Calculated properties

When Rh$_{2}$RuIrSe$_{8}$ (space group P2/m, no. 10) is calculated with r2SCAN, the ⟨q$_{Bader}$⟩(Rh) is 0.26 e, the ⟨q$_{Bader}$⟩(Ru) is 0.42 e, the ⟨q$_{Bader}$⟩(Ir) is 0.22 e and the ⟨q$_{Bader}$⟩(Se) is -0.14 e.
When Tl$_{2}$InPaSe$_{4}$ (space group P2/m, no. 10) is calculated with r2SCAN+rVV10, the ⟨q$_{Bader}$⟩(Tl) is 0.54 e, the ⟨q$_{Bader}$⟩(In) is 0.86 e, the ⟨q$_{Bader}$⟩(Pa) is 2.05 e and the ⟨q$_{Bader}$⟩(Se) is -1.00 e.
When PbBi$_{2}$Ta$_{2}$O$_{9}$ (space group Cmcm, no. 63) is calculated with r2SCAN, the ⟨q$_{Bader}$⟩(Pb) is 1.46 e, the ⟨q$_{Bader}$⟩(Bi) is 1.98 e, the ⟨q$_{Bader}$⟩(Ta) is 3.02 e and the ⟨q$_{Bader}$⟩(O) is -1.27 e.
We ran r2SCAN+U on MgCoF4 (space group I41md) and found that its ⟨q$_{Bader}$⟩(Mg) is 1.80 e, its ⟨q$_{Bader}$⟩(Co) is 1.56 e and its ⟨q$_{Bader}$⟩(F) is -0.84 e.
When Sb4As3Se (space group Pm) is calculated with r2SCAN+rVV10, the ⟨q$_{Bader}$⟩(Sb) is 0.50 e, the ⟨q$_{Bader}$⟩(As) is -0.47 e and the ⟨q$_{Bader}$⟩(Se) is -0.60 e.
When YCdInS$_{4}$ (space group Imma, no. 74) is calculated with r2SCAN, the ⟨q$_{Bader}$⟩(Y) is 2.06 e, the ⟨q$_{Bader}$⟩(Cd) is 1.00 e, the ⟨q$_{Bader}$⟩(In) is 1.47 e and the ⟨q$_{Bader}$⟩(S) is -1.13 e.
When VCr4Ir5 (space group P4/mmm) is calculated with r2SCAN, the ⟨q$_{Bader}$⟩(V) is 1.19 e, the ⟨q$_{Bader}$⟩(Cr) is 0.95 e and the ⟨q$_{Bader}$⟩(Ir) is -1.00 e.
We ran r2SCAN on B32 LiZn and found that its ⟨q$_{Bader}$⟩(Li) is 0.84 e and its ⟨q$_{Bader}$⟩(Zn) is -0.84 e.
We ran r2SCAN on Sc$_{3}$Ag$_{2}$Al (space group Cmmm, no. 65) and found that its ⟨q$_{Bader}$⟩(Sc) is 1.48 e, its ⟨q$_{Bader}$⟩(Ag) is -1.59 e and its ⟨q$_{Bader}$⟩(Al) is -1.28 e.
We ran r2SCAN+U+rVV10 on CuSb2F12 (space group P-1) and found that its ⟨q$_{Bader}$⟩(Cu) is 1.53 e, its ⟨q$_{Bader}$⟩(Sb) is 3.40 e and its ⟨q$_{Bader}$⟩(F) is -0.69 e.
We ran r2SCAN on Sc$_{3}$PdAuIn$_{3}$ (space group P-6, no. 174) and found that its ⟨q$_{Bader}$⟩(Sc) is 1.56 e, its ⟨q$_{Bader}$⟩(Pd) is -1.58 e, its ⟨q$_{Bader}$⟩(Au) is -1.64 e and its ⟨q$_{Bader}$⟩(In) is -0.48 e.
We ran r2SCAN+rVV10 on Ba2Sr4Sb3O2 (space group I4/mmm) and found that its ⟨q$_{Bader}$⟩(Ba) is 1.33 e, its ⟨q$_{Bader}$⟩(Sr) is 1.42 e, its ⟨q$_{Bader}$⟩(Sb) is -1.78 e and its ⟨q$_{Bader}$⟩(O) is -1.51 e.
We ran r2SCAN on Sc3Ir4Al (space group Pmmm) and found that its ⟨q$_{Bader}$⟩(Sc) is 1.63 e, its ⟨q$_{Bader}$⟩(Ir) is -1.74 e and its ⟨q$_{Bader}$⟩(Al) is 2.08 e.
When SrMgGe$_{2}$O$_{6}$ (space group C2/c, no. 15) is calculated with r2SCAN, the ⟨q$_{Bader}$⟩(Sr) is 1.66 e, the ⟨q$_{Bader}$⟩(Mg) is 1.77 e, the ⟨q$_{Bader}$⟩(Ge) is 2.45 e and the ⟨q$_{Bader}$⟩(O) is -1.39 e.
We ran r2SCAN on NaCuF2 (space group R-3m) and found that its ⟨q$_{Bader}$⟩(Na) is 0.90 e, its ⟨q$_{Bader}$⟩(Cu) is 0.66 e and its ⟨q$_{Bader}$⟩(F) is -0.78 e.
When A-type Pr2O3 (space group P-3m1) is calculated with r2SCAN, the ⟨q$_{Bader}$⟩(Pr) is 2.15 e and the ⟨q$_{Bader}$⟩(O) is -1.44 e.
When Na$_{2}$LaAtO$_{6}$ (space group R-3, no. 148) is calculated with r2SCAN, the ⟨q$_{Bader}$⟩(Na) is 0.89 e, the ⟨q$_{Bader}$⟩(La) is 2.21 e, the ⟨q$_{Bader}$⟩(At) is 3.35 e and the ⟨q$_{Bader}$⟩(O) is -1.22 e.
When BaCaBi4O8 (space group R3m) is calculated with r2SCAN, the ⟨q$_{Bader}$⟩(Ba) is 1.59 e, the ⟨q$_{Bader}$⟩(Ca) is 1.59 e, the ⟨q$_{Bader}$⟩(Bi) is 1.84 e and the ⟨q$_{Bader}$⟩(O) is -1.32 e.
When Mg$_{3}$Ag$_{4}$Zn$_{2}$In$_{2}$ (space group P-3m1, no. 164) is calculated with r2SCAN, the ⟨q$_{Bader}$⟩(Mg) is 1.53 e, the ⟨q$_{Bader}$⟩(Ag) is -1.00 e, the ⟨q$_{Bader}$⟩(Zn) is -0.33 e and the ⟨q$_{Bader}$⟩(In) is 0.04 e.
We ran r2SCAN on SrMg5Ir2 (space group Immm) and found that its ⟨q$_{Bader}$⟩(Sr) is 1.37 e, its ⟨q$_{Bader}$⟩(Mg) is 1.33 e and its ⟨q$_{Bader}$⟩(Ir) is -4.02 e.
When TlIn$_{2}$Ga$_{3}$I$_{6}$ (space group C2/m, no. 12) is calculated with r2SCAN+rVV10, the ⟨q$_{Bader}$⟩(Tl) is 0.57 e, the ⟨q$_{Bader}$⟩(In) is 0.62 e, the ⟨q$_{Bader}$⟩(Ga) is 0.55 e and the ⟨q$_{Bader}$⟩(I) is -0.58 e.
We ran r2SCAN on SrRhSn (space group C2/m, no. 12) and found that its ⟨q$_{Bader}$⟩(Sr) is 1.37 e, its ⟨q$_{Bader}$⟩(Rh) is -1.04 e and its ⟨q$_{Bader}$⟩(Sn) is -0.33 e.
When post-perovskite NaMgF$_{3}$ is calculated with r2SCAN, the ⟨q$_{Bader}$⟩(Na) is 0.90 e, the ⟨q$_{Bader}$⟩(Mg) is 1.79 e and the ⟨q$_{Bader}$⟩(F) is -0.90 e.
When CsK2BiI6 (space group R3) is calculated with r2SCAN+rVV10, the ⟨q$_{Bader}$⟩(Cs) is 0.83 e, the ⟨q$_{Bader}$⟩(K) is 0.83 e, the ⟨q$_{Bader}$⟩(Bi) is 1.24 e and the ⟨q$_{Bader}$⟩(I) is -0.62 e.